## an extra S atom in amorphous TaN, in one cell, at the most stable site, with nearby atoms Ta 2.37, Ta 2.43, Ta 2.46, Ta 2.67 Å away
r2SCAN meta-GGA results
remark: a most stable site has a host atom moved to another place, and a lower one may have been missed; a learned potential made the glass
lowest of the three local vibrational mode (LVM) frequencies of S in the frozen host: 238 cm-1
frequency of the second-lowest of the three sulfur vibrational modes with the host held fixed: 310 cm-1
vibration frequency of the stiffest of the three sulfur modes in a static host: 428 cm-1

## an extra S atom in amorphous MoN, in one cell, at the highest saddle of the easiest endless path, with nearby atoms N 1.64, Mo 2.30, Mo 2.42, Mo 2.44, Mo 2.71, Mo 2.72 Å away
r2SCAN meta-GGA results
remark: a learned potential made the glass; no mode is imaginary here, as the unstable one also moves the host
lowest of the three local vibrational mode (LVM) frequencies of S in the frozen host: 202 cm-1
frequency of the second-lowest of the three sulfur vibrational modes with the host held fixed: 420 cm-1
vibration frequency of the stiffest of the three sulfur modes in a static host: 513 cm-1